DFT results

ZnNi₃B₂ (space group C2/m); r²SCAN; optical absorption per unit volume of a small spherical particle in water between 400 and 700 nm 15 μm²/μm³; optical absorption per unit volume of a small spherical particle in water between 700 and 1350 nm 6.3 μm²/μm³
Au₂KCsTe₂ (space group P-3m1); r²SCAN+rVV10; Cs 5p orbital occupancy per atom 6.0; occupied Cs 5p band center relative to the Fermi level -9.50 eV; K 3p orbital occupancy per atom 6.0; occupied K 3p band center relative to the Fermi level -14.60 eV; Au 5d orbital occupancy per atom 9.8; occupied Au 5d band center relative to the Fermi level -4.37 eV
Tl3InCr2Se6 (space group C2/m); r²SCAN+rVV10; Cr 3d orbital occupancy per atom 4.7; occupied Cr 3d band center relative to the Fermi level -2.62 eV; Se 4p orbital occupancy per atom 4.6; occupied Se 4p band center relative to the Fermi level -3.12 eV
Tl-1201 (CuBa₂TlO₅); r²SCAN; EFG tensor eigenvalue Vzz for Tl -57.7 ×10²¹ V/m²; EFG asymmetry (Tl) 0.00; EFG tensor eigenvalue Vzz for Ba -8.46 ×10²¹ V/m²; EFG asymmetry (Ba) 0.00; modulus of the barium nuclear quadrupole coupling e²Qq/h 48.3 MHz; maximum barium nuclear quadrupole resonance (NQR) frequency 24.1 MHz
OsFeCsO₆ (space group P312), Os-189 Moessbauer spectrometry; r²SCAN; isomer shift δ at the Os site referred to the iridium-189 source -2.60 mm/s
USe2I2 (space group P-1); r²SCAN+rVV10; effective mass of electrons 16.00 m₀
CsNa4Cu3F12 (space group Im-3); r²SCAN; EFG tensor eigenvalue Vzz for Cs 0.00 ×10²¹ V/m²; EFG tensor eigenvalue Vzz for Na 0.85 ×10²¹ V/m²; EFG asymmetry (Na) 0.00; modulus of the sodium nuclear quadrupole coupling e²Qq/h 2.15 MHz; maximum sodium nuclear quadrupole resonance (NQR) frequency 1.07 MHz; EFG tensor eigenvalue Vzz for Cu -15.3 ×10²¹ V/m²
SrCoCmO₄ (space group I4mm); r²SCAN+U; modulus of the cobalt nuclear quadrupole coupling e²Qq/h 24.8 MHz; maximum cobalt nuclear quadrupole resonance (NQR) frequency 5.30 MHz